native-oxide model for ruthenium consisting of a disordered RuO2 layer on Ru(0001) with 3.8 OH per square nanometre, tetrakis(dimethylamido)hafnium adsorbed on a full inhibitor layer of 3-hexyne (bound by hexyne → C6H10*; 0.6 per nm²), A = 1.57 nm² per cell by transition-state theory on rev-vdW-DF2//r2SCAN+rVV10 (remark: not checked against measurements; its electronic state is in doubt; one patch of a glass that a learned potential made; with estimated vibrations) => Arrhenius activation energy of molecular desorption at 250 °C 2.48 eV, log10 of the rate coefficient for molecular desorption in s⁻¹ at 150 °C -7.4, log10 of the rate coefficient for molecular desorption in s⁻¹ at 250 °C -1.7, log10 of the rate coefficient for molecular desorption in s⁻¹ at 350 °C 2.1
bare W(110) slab, WF6 adsorbed on a full inhibitor layer of butanethiol (bound by BuSH → C4H9S* + ½ H2; 6.1 per nm²), less one molecule per cell,, A = 1.48 nm² per cell by transition-state theory on rev-vdW-DF2//r2SCAN+rVV10 (remark: not checked against measurements; the inhibitors move aside, over an unknown barrier; the reference layer relaxed to a lower form; with estimated vibrations) => Arrhenius activation energy of molecular desorption at 400 °C 1.35 eV, log10 of the rate coefficient for molecular desorption in s⁻¹ at 250 °C 4.6, log10 of the rate coefficient for molecular desorption in s⁻¹ at 400 °C 7.6, log10 of the rate coefficient for molecular desorption in s⁻¹ at 550 °C 9.4
bare Cu(111) slab, RuO4 adsorbed on a full inhibitor layer of thiophene (bound by thiophene → C4H3S* + ½ H2; 4.7 per nm²), less one molecule per cell,, A = 1.48 nm² per cell by transition-state theory on r2SCAN+rVV10 (remark: not checked against measurements; with estimated vibrations) => Arrhenius activation energy of molecular desorption at 250 °C 3.68 eV, log10 of the prefactor of molecular desorption in s⁻¹ at 250 °C 17.0, log10 of the rate coefficient for molecular desorption in s⁻¹ at 150 °C -26.9, log10 of the rate coefficient for molecular desorption in s⁻¹ at 250 °C -18.5, log10 of the rate coefficient for molecular desorption in s⁻¹ at 350 °C -12.8
Mo(110) with a (2×1) overlayer of 0.5 ML O in threefold hollow sites, tetrakis(dimethylamido)hafnium adsorbed on a full inhibitor layer of (dimethylamino)trimethylsilane (bound by SiMe3(NMe2) → SiC3H9* + C2H6N*; 1.1 per nm²), less one molecule per cell,, A = 1.82 nm² per cell by transition-state theory on rev-vdW-DF2//r2SCAN+rVV10 (remark: not checked against measurements; with estimated vibrations) => Arrhenius activation energy of molecular desorption at 250 °C 2.50 eV, log10 of the rate coefficient for molecular desorption in s⁻¹ at 150 °C -5.4, log10 of the rate coefficient for molecular desorption in s⁻¹ at 250 °C 0.3, log10 of the rate coefficient for molecular desorption in s⁻¹ at 350 °C 4.2
clean tetragonal W2N(001) with a β-Mo2N-type structure, HfCl4 adsorbed on a full inhibitor layer of (dimethylamino)trimethylsilane (bound by SiMe3(NMe2) → SiC5H14N* + ½ H2; 2.0 per nm²), less one molecule per cell,, A = 1.46 nm² per cell by transition-state theory on rev-vdW-DF2//r2SCAN+rVV10 (remark: not checked against measurements; its electronic state is in doubt; the slab has a lower form; with estimated vibrations) => Arrhenius activation energy of molecular desorption at 250 °C 3.06 eV, log10 of the rate coefficient for molecular desorption in s⁻¹ at 150 °C -17.9, log10 of the rate coefficient for molecular desorption in s⁻¹ at 250 °C -10.9, log10 of the rate coefficient for molecular desorption in s⁻¹ at 350 °C -6.2
hydroxylated hexagonal La2O3(0001), with 10.0 OH per nm², HfCl4 adsorbed on a full inhibitor layer of aniline (bound by aniline + OH* → C6H6N* + H2O; 3.3 per nm²), less one molecule per cell,, 1.20 nm² cell by transition-state theory on HSE06-D3(BJ)//r2SCAN+rVV10 (remark: not checked against measurements; the slab has a lower form; the surface has many forms, and lower ones may exist; with estimated vibrations) => Arrhenius activation energy of molecular desorption at 250 °C 1.92 eV, log10 of the rate coefficient for molecular desorption in s⁻¹ at 150 °C -3.6, log10 of the rate coefficient for molecular desorption in s⁻¹ at 250 °C 0.7, log10 of the rate coefficient for molecular desorption in s⁻¹ at 350 °C 3.7
a-HfO2 with an OH site density of 6.7 sites/nm², Hf(NO3)4 adsorbed on a full inhibitor layer of acetic acid (bound by AcOH + OH* → C2H3O2* + H2O; 6.7 per nm²), A = 1.19 nm² per cell by transition-state theory on r2SCAN+rVV10 (remark: not checked against measurements; one patch of a glass that a learned potential made; with estimated vibrations) => Arrhenius activation energy of molecular desorption at 250 °C 1.64 eV, log10 of the prefactor of molecular desorption in s⁻¹ at 250 °C 19.8, log10 of the rate coefficient for molecular desorption in s⁻¹ at 150 °C 0.3, log10 of the rate coefficient for molecular desorption in s⁻¹ at 250 °C 4.0, log10 of the rate coefficient for molecular desorption in s⁻¹ at 350 °C 6.6
a-SiO2 with an OH site density of 4.1 sites/nm², tricarbonyl(trimethylenemethane)ruthenium adsorbed on a full inhibitor layer of benzoic acid (bound by PhCOOH + OH* → C7H5O2* + H2O; 3.4 per nm²), less one molecule per cell,, A = 1.45 nm² per cell by transition-state theory on HSE06-D3(BJ)//r2SCAN+rVV10 (remark: not checked against measurements; one patch of a glass that a learned potential made; the slab has a lower form; with estimated vibrations) => Arrhenius activation energy of molecular desorption at 250 °C 0.76 eV, log10 of the rate coefficient for molecular desorption in s⁻¹ at 150 °C 8.5, log10 of the rate coefficient for molecular desorption in s⁻¹ at 250 °C 10.2, log10 of the rate coefficient for molecular desorption in s⁻¹ at 350 °C 11.4
amorphous WO3 with an OH density of 4.1 nm⁻², as a model of native W oxide, MoO2Cl2 adsorbed on a full inhibitor layer of 3-hexyne (bound by hexyne + H* → C6H11*; 2.7 per nm²), less one molecule per cell,, A = 1.46 nm² per cell by transition-state theory on optB88-vdW//r2SCAN+rVV10 (remark: not checked against measurements; one patch of a glass that a learned potential made; with estimated vibrations) => Arrhenius activation energy of molecular desorption at 400 °C 0.57 eV, log10 of the rate coefficient for molecular desorption in s⁻¹ at 250 °C 10.9, log10 of the rate coefficient for molecular desorption in s⁻¹ at 400 °C 12.2, log10 of the rate coefficient for molecular desorption in s⁻¹ at 550 °C 12.9
Si0.5Ge0.5(100):OH,H with OH on Si and H on Ge in each dimer, alternating sides along the row, MoO2Cl2 adsorbed, A = 1.22 nm² per cell by transition-state theory on HSE06-D3(BJ)//r2SCAN+rVV10 (remark: not checked against measurements; a lower, reacted state exists; one random arrangement of the alloy) => Arrhenius activation energy of molecular desorption at 250 °C 0.95 eV, log10 of the rate coefficient for molecular desorption in s⁻¹ at 150 °C 6.4, log10 of the rate coefficient for molecular desorption in s⁻¹ at 250 °C 8.5, log10 of the rate coefficient for molecular desorption in s⁻¹ at 350 °C 10.0, log10 of the rate coefficient for molecular desorption in s⁻¹ at 450 °C 11.0
Cu2O(100) surface bearing 5.6 bridging OH groups per nm², representing the native oxide of copper, HfCl4 adsorbed on a full inhibitor layer of 3-hexyne (bound by hexyne + H* → C6H11*; 2.8 per nm²), A = 1.43 nm² per cell by transition-state theory on HSE06-D3(BJ)//r2SCAN+rVV10 (remark: not checked against measurements; it binds more strongly between the inhibitors; with estimated vibrations) => Arrhenius activation energy of molecular desorption at 250 °C 1.41 eV, log10 of the rate coefficient for molecular desorption in s⁻¹ at 150 °C 1.4, log10 of the rate coefficient for molecular desorption in s⁻¹ at 250 °C 4.6, log10 of the rate coefficient for molecular desorption in s⁻¹ at 350 °C 6.8
bare Ru(10-10) slab, MoO2Cl2 adsorbed on a full inhibitor layer of (dimethylamino)trimethylsilane (bound by SiMe3(NMe2) → SiC5H14N* + ½ H2; 2.2 per nm²), less one molecule per cell,, A = 0.92 nm² per cell by transition-state theory on r2SCAN+rVV10 (remark: not checked against measurements; r2SCAN+rVV10's magnetism here may be an artefact; with estimated vibrations) => Arrhenius activation energy of molecular desorption at 400 °C 3.95 eV, log10 of the prefactor of molecular desorption in s⁻¹ at 400 °C 17.4, log10 of the rate coefficient for molecular desorption in s⁻¹ at 250 °C -20.7, log10 of the rate coefficient for molecular desorption in s⁻¹ at 400 °C -12.2, log10 of the rate coefficient for molecular desorption in s⁻¹ at 550 °C -6.8
clean (110)-oriented NiAl surface, MoO2Cl2 adsorbed on a full inhibitor layer of aniline (bound by aniline → C6H6N* + ½ H2; 4.3 per nm²), less one molecule per cell,, A = 0.92 nm² per cell by transition-state theory on optB88-vdW//r2SCAN+rVV10 (remark: not checked against measurements; with estimated vibrations) => Arrhenius activation energy of molecular desorption at 400 °C 2.08 eV, log10 of the rate coefficient for molecular desorption in s⁻¹ at 250 °C -1.6, log10 of the rate coefficient for molecular desorption in s⁻¹ at 400 °C 2.9, log10 of the rate coefficient for molecular desorption in s⁻¹ at 550 °C 5.7
clean (100)-oriented TiN surface, Mo(CO)6 adsorbed on a full inhibitor layer of butanoic acid (bound by nPrCOOH → C4H7O2* + ½ H2; 5.6 per nm²), A = 1.78 nm² per cell by transition-state theory on optB88-vdW//r2SCAN+rVV10 (remark: not checked against measurements; with estimated vibrations) => Arrhenius activation energy of molecular desorption at 250 °C 0.50 eV, log10 of the rate coefficient for molecular desorption in s⁻¹ at 150 °C 10.4, log10 of the rate coefficient for molecular desorption in s⁻¹ at 250 °C 11.6, log10 of the rate coefficient for molecular desorption in s⁻¹ at 350 °C 12.4
amorphous MoO3, OH coverage 4.1 nm⁻² (native MoOx model), MoO2Cl2 adsorbed on a full inhibitor layer of pyridine (bound by pyridine → C5H4N* + H*; 2.0 per nm²), A = 1.46 nm² per cell by transition-state theory on HSE06-D3(BJ)//r2SCAN+rVV10 (remark: not checked against measurements; a structure isn't fully relaxed; its electronic state is in doubt; one patch of a glass that a learned potential made; with estimated vibrations) => Arrhenius activation energy of molecular desorption at 400 °C 1.48 eV, log10 of the rate coefficient for molecular desorption in s⁻¹ at 250 °C 3.4, log10 of the rate coefficient for molecular desorption in s⁻¹ at 400 °C 6.6, log10 of the rate coefficient for molecular desorption in s⁻¹ at 550 °C 8.6
bare cubic TaN(100), distorted, HfCl4 adsorbed on a full inhibitor layer of butylphosphonic acid (bound by BuPO3H2 → PC4H10O3* + ½ H2; 5.2 per nm²), less one molecule per cell,, A = 1.54 nm² per cell by transition-state theory on r2SCAN+rVV10 (remark: not checked against measurements; the adsorbed precursor has a lower state, perhaps behind a barrier; the ideal slab's distortion is peculiar to this cell; the reference layer relaxed to a lower form; with estimated vibrations) => Arrhenius activation energy of molecular desorption at 250 °C 0.40 eV, log10 of the prefactor of molecular desorption in s⁻¹ at 250 °C 16.5, log10 of the rate coefficient for molecular desorption in s⁻¹ at 150 °C 11.6, log10 of the rate coefficient for molecular desorption in s⁻¹ at 250 °C 12.6
β-Si3N4(0001) with 6.0 OH and 6.0 NH per nm², carrying the product of O-H* + Mo(C6H6)2 → O-Mo(C6H6)(C6H6·H)*, H2 adsorbed, A = 1.50 nm² per cell by transition-state theory on HSE06-D3(BJ)//r2SCAN+rVV10 (remark: not checked against measurements; the slab has a lower form) => Arrhenius activation energy of molecular desorption at 250 °C 0.01 eV, log10 of the rate coefficient for molecular desorption in s⁻¹ at 150 °C 12.7, log10 of the rate coefficient for molecular desorption in s⁻¹ at 250 °C 12.7, log10 of the rate coefficient for molecular desorption in s⁻¹ at 350 °C 12.7, log10 of the rate coefficient for molecular desorption in s⁻¹ at 450 °C 12.7
bare Ta(110) slab, MoCl5 adsorbed on a full inhibitor layer of aniline (bound by aniline → C6H6N* + ½ H2; 2.4 per nm²), less one molecule per cell,, A = 1.23 nm² per cell by transition-state theory on rev-vdW-DF2//r2SCAN+rVV10 (remark: not checked against measurements; with estimated vibrations) => Arrhenius activation energy of molecular desorption at 400 °C 6.48 eV, log10 of the rate coefficient for molecular desorption in s⁻¹ at 250 °C -43.5, log10 of the rate coefficient for molecular desorption in s⁻¹ at 400 °C -29.5, log10 of the rate coefficient for molecular desorption in s⁻¹ at 550 °C -20.7
bare Rh(111) slab, tetrakis(dimethylamido)hafnium adsorbed on a full inhibitor layer of (dimethylamino)trimethylsilane (bound by SiMe3(NMe2) → SiC5H14N* + ½ H2; 2.0 per nm²), A = 0.99 nm² per cell by transition-state theory on rev-vdW-DF2//r2SCAN+rVV10 (remark: not checked against measurements; its electronic state is in doubt; r2SCAN+rVV10's magnetism here may be an artefact; with estimated vibrations) => Arrhenius activation energy of molecular desorption at 250 °C 0.75 eV, log10 of the rate coefficient for molecular desorption in s⁻¹ at 150 °C 10.1, log10 of the rate coefficient for molecular desorption in s⁻¹ at 250 °C 11.9, log10 of the rate coefficient for molecular desorption in s⁻¹ at 350 °C 13.0
Ge(100)-(2×1), with one H on each dimer atom, MoOCl4 adsorbed, 1.28 nm² cell by transition-state theory on r2SCAN+rVV10 (remark: not checked against measurements; an electron probably moves on adsorption) => Arrhenius activation energy of molecular desorption at 250 °C 0.87 eV, log10 of the prefactor of molecular desorption in s⁻¹ at 250 °C 16.2, log10 of the rate coefficient for molecular desorption in s⁻¹ at 150 °C 5.9, log10 of the rate coefficient for molecular desorption in s⁻¹ at 250 °C 7.9, log10 of the rate coefficient for molecular desorption in s⁻¹ at 350 °C 9.2, log10 of the rate coefficient for molecular desorption in s⁻¹ at 450 °C 10.1
a-InGaZnO4 with an OH site density of 6.9 sites/nm², MoOCl4 adsorbed, A = 1.16 nm² per cell by transition-state theory on r2SCAN+rVV10 (remark: not checked against measurements; includes a rearrangement of the surface; one patch of a glass that a learned potential made; the adsorbed molecule has a nearly broken bond; the slab has a lower form) => Arrhenius activation energy of molecular desorption at 250 °C 2.54 eV, log10 of the prefactor of molecular desorption in s⁻¹ at 250 °C 17.7, log10 of the rate coefficient for molecular desorption in s⁻¹ at 150 °C -12.6, log10 of the rate coefficient for molecular desorption in s⁻¹ at 250 °C -6.8, log10 of the rate coefficient for molecular desorption in s⁻¹ at 350 °C -2.9, log10 of the rate coefficient for molecular desorption in s⁻¹ at 450 °C 0.0
amorphous Al2O3 with 7.2 OH per nm², MoCl5 adsorbed on a full inhibitor layer of 1,2-ethanedithiol (bound by ethanedithiol + OH* → C2H5S2* + H2O; 2.7 per nm²), 1.11 nm² cell by transition-state theory on optB88-vdW//r2SCAN+rVV10 (remark: not checked against measurements; one patch of a glass that a learned potential made; the reference layer relaxed to a lower form; the slab has a lower form; with estimated vibrations) => Arrhenius activation energy of molecular desorption at 400 °C 1.35 eV, log10 of the rate coefficient for molecular desorption in s⁻¹ at 250 °C 5.1, log10 of the rate coefficient for molecular desorption in s⁻¹ at 400 °C 8.1, log10 of the rate coefficient for molecular desorption in s⁻¹ at 550 °C 9.9
Si(100)-(2×1), with one NH2 and one H on each dimer, and every NH2 on the same side of the row, MoO2Cl2 adsorbed, 1.18 nm² cell by transition-state theory on ωB97M-V//r2SCAN+rVV10 (remark: not checked against measurements) => Arrhenius activation energy of molecular desorption at 250 °C 1.16 eV, log10 of the rate coefficient for molecular desorption in s⁻¹ at 150 °C 5.1, log10 of the rate coefficient for molecular desorption in s⁻¹ at 250 °C 7.7, log10 of the rate coefficient for molecular desorption in s⁻¹ at 350 °C 9.5, log10 of the rate coefficient for molecular desorption in s⁻¹ at 450 °C 10.8
a-Si2N2O surface with 1.7 NH2 nm⁻², 3.4 OH nm⁻² and 3.4 NH nm⁻², bis(ethylbenzene)molybdenum adsorbed, A = 1.18 nm² per cell by transition-state theory on rev-vdW-DF2//r2SCAN+rVV10 (remark: not checked against measurements; one patch of a glass that a learned potential made; the slab has a lower form) => Arrhenius activation energy of molecular desorption at 250 °C 0.68 eV, log10 of the rate coefficient for molecular desorption in s⁻¹ at 150 °C 9.9, log10 of the rate coefficient for molecular desorption in s⁻¹ at 250 °C 11.4, log10 of the rate coefficient for molecular desorption in s⁻¹ at 350 °C 12.5
SiC (4H polytype, (0001) surface, one OH bound to each top Si), (1-ethyl-1,4-cyclohexadiene)(ethylbenzene)ruthenium adsorbed, A = 0.98 nm² per cell by transition-state theory on HSE06-D3(BJ)//r2SCAN+rVV10 (remark: not checked against measurements; crowded by its periodic images; on the hexagonally stacked one of this polytype's two terraces) => Arrhenius activation energy of molecular desorption at 250 °C 0.82 eV, log10 of the rate coefficient for molecular desorption in s⁻¹ at 150 °C 8.3, log10 of the rate coefficient for molecular desorption in s⁻¹ at 250 °C 10.2, log10 of the rate coefficient for molecular desorption in s⁻¹ at 350 °C 11.4, log10 of the rate coefficient for molecular desorption in s⁻¹ at 450 °C 12.3